Calculated properties

dielectric-dependent r²SCAN hybrid on r²SCAN geometries gives molybdenum interstitial at the extrinsic Frank partial in Si (Fd3̄m) (Burgers vector 1/3⟨111⟩, line along ⟨110⟩, fault plane (111), core structure: 5/7 ring, with every atom fourfold, one defect per 15.4 Å of line) (remark: the same calculation in r2SCAN missed its lab check) a binding energy to the dislocation in charge state 0 (positive = attractive) of 0.77 eV. HISS gives a dangling bond of Si3≡Si• type near the Si(001)/HfO₂ interface (0.7 Å into the Si from interface 2, the lower (001) face of Si against HfO2, total charge 0, reaction: Si-H → bare Si + H in a nearby bond) (remark: one path at one site in one model; the same calculation in HSE06 missed its lab check) an energy barrier from the initial state to the transition state of 2.10 eV. ωB97M-V//ωB97X-D3(BJ) predicts that the gas-phase dissociative ionization e⁻ + TaMe4 → TaMe3 + CH3⁺ + 2 e⁻ (remark: not checked against measurements; a structure keeps a stray imaginary mode; a ground state's spin is unsure; spin-contaminated) has a minimum energy thermochemically required for the reaction at 0 K of 12.80 eV. TASK predicts that oxygen vacancy near the a-HfO₂/a-InGaZn₄O₇ interface (6.7 Å deep in the a-InGaZn₄O₇ layer measured from interface 1, bonded to 2 Ga and 1 Zn) (remark: one site in one model; not converged with the cell's size; a lower structure may be missing; the same calculation in HSE06 missed its lab check) has an effective correlation energy U (negative for negative-U behavior), charge state +1 of -2.92 eV. PBE0-D4//rev-vdW-DF2 predicts that gaseous ZrCl4 in the saturated vapor over solid ZrCl4 (chain structure, P2/c, Z = 2 (primitive cell)) (remark: the same calculation in rev-vdW-DF2 missed its lab check on differences between like compounds; melting and decomposition are ignored) has a vapour-phase mole fraction at the temperature where the vapour pressure reaches 1 Torr of 1. HSE predicts that a tantalum-on-hafnium substitution (TaHf) in HfZrO₄ (P1̄) (atomically ordered alloy) (remark: this method missed its lab check on levels) has a 0–0 transition energy for hole capture starting from charge state 0 of 4.60 eV, a structural relaxation energy after a defect of charge 0 captures a hole of 0.86 eV, an average phonon energy ⟨ħω⟩ for hole trapping at a defect of charge 0 of 81 meV, a lower bound to the Huang-Rhys S factor for hole capture at a centre in charge state 0 of 10.7, a classical hole capture barrier (q = 0) of 4.04 eV and an Eem (radiative h⁺ capture, initial charge 0) of 3.73 eV. r²SCAN+rVV10 gives an S atom (in SH; bonded to H, and to Ga of the surface) of reacted H2S (split into SH (on Ga) and H (on N)) on clean GaN(101̄0) slab (at a coverage of 1.01/nm²) (remark: other products may be lower) a bond distance R(S–H) of 1.35 Å, a r(S_ads–Ga_surf) of 2.23 Å and a vertical position with respect to the top non-H surface atom prior to adsorption of 2.2 Å. LAK on r²SCAN geometries predicts that an In atom (bonded to 6 O; 3.78 Å from the defect) at an O vacancy holding one H (charge +1; as H on metal; the missing O was bonded to 3 In; nearest metals In at 2.0 Å, In at 2.2 Å, In at 2.3 Å, Ga at 3.2 Å and Zn at 3.6 Å) in amorphous InGaZnO4 of low density (4.75 g/cm³) (remark: such values missed their lab check, which had only other elements; a learned potential made the glass) has a C_Q(¹¹⁵In) of -241 MHz. r²SCAN with semicore states gives an O atom (bonded to 3 In and 1 Zn at 2.10 to 2.46 Å) in amorphous In-Zn-O with In:Zn = 5:1 (undefected host, quenched structure no. 2) (remark: such values missed their lab check; a learned potential made the glass) a ¹⁷O C_Q of 2.41 MHz. scalar-relativistic CCSD(T) gives an isolated pair of neutral Be and Ca atoms (lowest electronic state found, spin-unrestricted) (remark: unlike r2SCAN's) a net number of unpaired electrons at 0.125 Å of 2 and a net number of unpaired electrons at 2.4 Å of 0.00. r²SCAN+rVV10 gives a surface Si atom (bonded to 3 Co and 3 Si, and to C of the adsorbate; level with the adsorbate-free surface's top heavy atom) beside reacted ZnEt2 (split into C2H5Zn (on Co and Si) and C2H5 (on Si)) on bare CoSi2(111), ending in a Si-Co-Si trilayer (coverage 0.91 per nm²) (remark: other products may be lower) a shortest Si–Co bond length of 2.33 Å, a longest Si–Co bond of 2.35 Å, a smallest bonded Si–Si distance of 2.58 Å, a longest Si–Si bond length of 2.60 Å and a bond length between surface Si and adsorbate C of 1.91 Å. rev-vdW-DF2 on r²SCAN+rVV10 geometries gives one V atom on free-standing graphene with a Stone-Wales defect (remark: not checked against measurements; assumes that the spin changes freely) a permeation barrier across the sheet, referenced to the landing site of 2.70 eV. r²SCAN+rVV10 gives single Ga atom on unsupported 1H-phase WSe₂ monolayer with a pore left by removing one W and its full shell of six Se (adsorption site, 74-atom periodic sheet) (remark: the spin state depends on the k-mesh) an E_HOMO vs. vacuum level on the side with the atom of -5.30 eV and a lowest unoccupied level relative to vacuum on the atom side of -5.21 eV. HSE predicts that Mg on C's site in C (Fd-3m) (charge +1, 3 unpaired electrons) (remark: from a small supercell, whose images affect the defect strongly) has a Mg–C distance to the 4 nearest C neighbors of 1.85 Å and a spring constant along the Mg–C axis for each of the 4 nearest C atoms of 21.4 eV/Å². r²SCAN predicts that an In atom (bonded to 5 O; to 6 O without the defect; 2.70 Å from the defect) at interstitial H (charge -1; as a hydroxyl; nearest metals In at 2.5 Å, In at 2.6 Å, In at 2.6 Å, In at 2.7 Å and Zn at 3.4 Å) in amorphous In-Ga-Zn oxide (In:Ga:Zn = 5:1:3) (remark: such values missed their lab check, which had only other elements; a learned potential made the glass; it may ionize in a larger cell; metals trap two of the electrons, and in HSE06 such forms are almost never as stable as charge +1; includes a lasting rearrangement of the glass) has a C_Q(¹¹⁵In) of 190 MHz and a ηQ of 0.49. RPBE on rescaled r²SCAN geometries predicts that a freestanding 1.1-nm-thick (111)-oriented thin film of Rh (Fm3̄m) (5 atomic layers thick, top surface covered by an ordered oxygen overlayer at 8 atoms nm⁻², T = 300 K, current ∥ [12̄1]) (remark: not checked against measurements; functionals differ widely on its moments) has a ballistic conductance per width G/W at -0.2 eV relative to the Fermi level of 21.5 G₀/nm, a ballistic conductance per width G/W at -0.1 eV relative to the Fermi level of 23.2 G₀/nm, a ballistic conductance per width G/W at +0.1 eV relative to the Fermi level of 20.7 G₀/nm and a ballistic conductance per width G/W at +0.2 eV relative to the Fermi level of 20.4 G₀/nm. r²SCAN+rVV10 on rescaled r²SCAN geometries gives hydrogen trapped by the aluminum vacancy in Al₃Sc (Pm3̄m) (remark: not checked against measurements) a log10 of the vacancy-to-host-atom ratio at which half of the hydrogen is trapped at 100 °C of -9.4, a log10 of the vacancy-to-host-atom ratio at which half of the hydrogen is trapped at 400 °C of -5.4 and a log10 of the vacancy-to-host-atom ratio at which half of the hydrogen is trapped at 800 °C of -3.5. r²SCAN+rVV10 predicts that wurtzite-type ZnO with calcium substituted on 25% of the cation sites (zero stress, one Zn₃₆Ca₁₂O₄₈ special quasirandom structure (SQS)) has a mean net Bader charge of Zn of 1.27 e, a mean net Bader charge of Ca of 1.53 e and a mean net Bader charge of O of -1.33 e. HISS predicts that interstitial O in α-Al2O3 (R-3c) (net spin 0 μB at charge 0 and 1 μB at charge -1) (remark: one charge is never the lowest (negative U); such values missed their lab check) has a lattice relaxation energy in charge state 0, starting from the relaxed structure of charge state -1 of 3.53 eV, a HR factor, q = 0, starting at the q = -1 geometry of 53, an energy of the effective phonon mode at charge 0, 1D configuration coordinate for the 0/-1 transition of 64 meV, an energy of the effective phonon mode at charge -1, 1D configuration coordinate for the 0/-1 transition of 66 meV and a luminescence band width at 0 K for capture of a hole by the defect with charge -1 of 0.92 eV. r²SCAN predicts that a zinc-on-aluminum substitution (ZnAl) in NiAl (Pm3̄m) (chemical potentials bounded by the elemental phases or spontaneous vacancy formation, competing compounds not considered) (remark: not checked against measurements) has a solution energy of Zn under Ni-rich conditions, relative to bulk Zn of -0.50 eV and a solution energy of Zn under Al-rich conditions, relative to bulk Zn of 0.55 eV. rev-vdW-DF2 gives SiH overlayer on Ru(101̄5) (in-plane cell area 1.35 nm²) an average formation energy per adsorbate at a coverage of 0.7 nm⁻², relative to gas-phase SiH₄ and H₂ of -2.53 eV, an average formation energy per adsorbate at a coverage of 5.9 nm⁻², relative to gas-phase SiH₄ and H₂ of -2.27 eV, an average formation energy per adsorbate at a coverage of 8.9 nm⁻², relative to gas-phase SiH₄ and H₂ of -2.03 eV, an average formation energy per adsorbate at a coverage of 10.3 nm⁻², relative to gas-phase SiH₄ and H₂ of -1.97 eV, an average formation energy per adsorbate at a coverage of 11.8 nm⁻², relative to gas-phase SiH₄ and H₂ of -1.92 eV and an average formation energy per adsorbate at a coverage of 13.3 nm⁻², relative to gas-phase SiH₄ and H₂ of -1.71 eV. r²SCAN gives an unsaturated bond on a Si atom bonded to three O atoms, close to the interface of SiO₂ on Si₀.₅Ge₀.₅(001) strained to match Si (3.6 Å into the amorphous SiO2 from interface 2, total charge 0, reaction: Si• + H2 → Si-H + H) (remark: one path at one site in one model; the same calculation in HSE06 missed its lab check) an IS energy referenced to the separated reactants, neutral dangling bond and gas-phase H₂ of -0.02 eV, a transition-state energy, ETS, with the bare neutral dangling bond and H₂ in the gas phase as the energy zero of 0.44 eV, a final-state energy, EFS, with the bare neutral dangling bond and H₂ in the gas phase as the energy zero of 0.37 eV and a ΔE_rxn (separated reactants → separated products) of 0.44 eV. optB88-vdW//rev-vdW-DF2 predicts that the reaction Ti(N(CH3)2)2(C2H5)Cl* → Ti(N(CH3)2)2(C2H4)Cl* + H* on Al-terminated Al3Ti(110) (remark: this method puts whole depositions too far uphill) has a reaction energy at infinite separation of the adsorbed species of 0.44 eV. r²SCAN+rVV10 gives the reaction aniline → C6H6N* + H* (by C-H scission) on (0001) surface of cobalt with all fcc hollow sites occupied by hydrogen atoms (A = 0.84 nm² per cell) a dTS(C–H) of the bond cleaved in the reaction of 1.64 Å and a minimum possible magnitude of the transition state's imaginary frequency of 597 cm⁻¹.